Computed values

With r2SCAN+rVV10, we obtain for the band of the wag of SiH2 bonded to two Si (one mode per cell) at the reacting site after the step Si2H6(g) → Si2H5* + H* (at two bonded surface atoms (bare Si and bare Si)) on otherwise H-covered Si(110) (1.3 nm² cell) (remark: the product may have lower forms) a harmonic vibrational frequency of 726 cm-1 and a harmonic wavenumber with deuterium substituted for hydrogen of 555 cm-1. With DFT (r2SCAN), we obtain for the (As<sub>Si</sub>–C<sub>Si</sub>) defect complex in α-quartz O<sub>2</sub>Si in P3<sub>2</sub>21 (charge +1, C1 symmetry, local vibrational mode: the 2nd highest of 2) (remark: its lab check passed, but had no case like this) a harmonic frequency of 1488 cm-1 and an ω<sub>harm</sub> (¹²C → ¹³C at the defect's C) of 1450 cm-1. Calculations on the band of the skeletal bend at N bonded to two C and Hf (mixed with the skeletal bend at Hf bonded to five N; 3 modes per cell) at the reacting site after the step N-H* + Hf(NEtMe)4 → N-Hf(NEtMe)3* + HNEtMe on β-phase Si<sub>3</sub>N<sub>4</sub> (0001) surface with areal densities of 6.0 NH<sub>2</sub>/nm² and 6.0 NH/nm² (1.5 nm² per periodic cell) with rev-vdW-DF2 (remark: such values missed their lab check in r2SCAN+rVV10; the product may have lower forms) yield an intensity-weighted mean harmonic frequency of 422 cm-1.